DFT results

Within PBE+D3(BJ), MgZnSi2O6 [C2/c] (remark: doubtful: it includes the strain energy of another functional's geometry) is found to have an energy of formation of -2.53 eV/atom.